According to SG4, a neutral vacancy on the zirconium sublattice (V$_\text{Zr}$) (next to 6 Se) in Zr$_3$Se$_2$Te$_4$ (P-3m1, no. 164) (36-atom cell, μ$_i$ = μ$_i$(pure element)) (remark: doubtful: it includes the strain energy of another functional's geometry) has an energy of formation of 6.78 eV.
According to MGGAC, Nb$_5$Cr$_4$Fe(101) (P4/mmm, no. 123) (12.0 Å slab) has a work function Φ of 3.95 eV.
According to vdW-DF, lutetium at the titanium position (Lu$_\text{Ti}$) in 1T-TiSe$_2$ (Lu doping level: 25%) has a density of electronic states g(E) within roughly 0.4 eV on either side of the Fermi level of 0.290 states/eV per atom.
According to PBEsol+D3, Sn$_6$GaBi (P4/mmm, no. 123) has a density of electronic states g(E) within roughly 0.4 eV on either side of the Fermi level of 0.563 states/eV per atom.